First-principles data

amorphous SiO₂ surface with an OH density of 4.1 nm⁻², reaction O-SiH(NMe2)2* + H2O → O-SiH(NMe2)(OH)* + HNMe2 (co-reactant's ligand exchange; following O-H* + SiH(NMe2)3 → O-SiH(NMe2)2* + HNMe2; the grafted Si is bonded to one O of the surface), 1.45 nm² supercell | r2SCAN+rVV10 (remark: one patch of a glass that a learned potential made) | r(Si-O), bond formed, in the product geometry 1.65 Å | r(H-O), bond formed, in the product geometry 0.98 Å